DFT results

When Ni2MgGe2 (I4/mmm) is calculated with r2SCAN, the reflectance (450 nm) is 38 %, the reflectance (550 nm) is 53 %, the reflectance (633 nm) is 65 % and the reflectance (650 nm) is 65 %.

We ran r2SCAN on ZnRh2Y4 (P4/mmm) and found that its reflectance (450 nm) is 40 %, its reflectance (550 nm) is 40 %, its reflectance (633 nm) is 55 % and its reflectance (650 nm) is 57 %.